## TiAu₂Zn₂(001) surface (Cmcm), t_film = 4.3 Å
PET-MAD-S 1.6 (machine-learned potential) results
E_surf: 1.12 J/m²

## CdHg₅Te₆ (P3m1), neutral vacant Hg site (Va_Hg) (site 1 of 5), 36-atom supercell, referenced to the pure elements
PBEsol results
remark: doubtful
E_f: 1.51 eV